{"formula": "InOSc", "sg": "R-3m", "xc": "SevenNet-0 (machine-learned potential)", "remark": "doubtful: it relaxed to a cell whose proportions differ from the given one's by over 8%; without LO-TO splitting", "ω_max(Γ) [cm⁻¹]": 466}
{"formula": "BGaTa2", "sg": "R3m", "case": "using the Ta2GaC cell parameters", "xc": "HSE06", "remark": "without LO-TO splitting", "ω_max(Γ) [cm⁻¹]": 754}
{"formula": "CsRbCd2P2", "sg": "P4mm", "case": "+1.6% biaxial strain in the (001) plane, other dimensions held", "xc": "PET-MAD-S 1.6+D3(BJ) (machine-learned potential)", "remark": "without LO-TO splitting", "ω_max(Γ) [cm⁻¹]": 235}
{"formula": "CuAg2Al", "sg": "I4/mmm", "xc": "r2SCAN", "remark": "without LO-TO splitting", "ω_max(Γ) [cm⁻¹]": 250}